rhombohedral ZrTe2 [No. 166], under uniaxial strain of -1.2% in the [11-20] direction by rVV10 -> lowest optical phonon at the zone centre (negative if imaginary) 93.93 cm⁻¹
orthorhombic Cu2SiS3 [No. 36], biaxially strained by -1% in the (001) plane by SevenNet-l3i5 (machine-learned potential) -> lowest optical phonon at the zone centre (negative if imaginary) 68.70 cm⁻¹
orthorhombic RbLiBr2 [No. 71], at p = 3 GPa by PBEsol -> lowest optical phonon at the zone centre (negative if imaginary) 42.61 cm⁻¹, mean electronic relative permittivity 3.029, long-wavelength refractive index (mean over directions) 1.740
TaNbSi2C4 [P3m1], -4.5% biaxial strain in the (10-10) plane by r²SCAN -> lowest optical phonon at the zone centre (negative if imaginary) 60.36 cm⁻¹
famatinite Cu3SbS4 [No. 121], under uniaxial strain of +2% in the [100] direction, other dimensions fixed by PBEsol -> lowest optical phonon at the zone centre (negative if imaginary) 76.20 cm⁻¹
Ti2Cr [Cmcm], -1.2% uniaxial strain along [010] by PBEsol -> lowest optical phonon at the zone centre (negative if imaginary) 108.4 cm⁻¹
trigonal SnSi3 [No. 164], in the GeSi3 lattice by GFN1-xTB (tight binding) -> lowest optical phonon at the zone centre (negative if imaginary) -31.82 cm⁻¹
tetragonal Ti3Ir2Pt [No. 123], biaxially strained by -1.2% in the (001) plane by PET-OMAD-S (machine-learned potential) -> lowest optical phonon at the zone centre (negative if imaginary) 62.19 cm⁻¹
monoclinic PtCu3 [No. 12] by HSE06 -> lowest optical phonon at the zone centre (negative if imaginary) 91.54 cm⁻¹
SiGe9 [I-4m2], +1.6% uniaxial strain along [110], other dimensions held by r²SCAN -> lowest optical phonon at the zone centre (negative if imaginary) 66.40 cm⁻¹
orthorhombic SrCaHf2O6 [No. 44] by HSE03+SOC -> lowest optical phonon at the zone centre (negative if imaginary) 42.84 cm⁻¹
cubic Ni3PtN [No. 221] by optB88-vdW -> lowest optical phonon at the zone centre (negative if imaginary) 122.5 cm⁻¹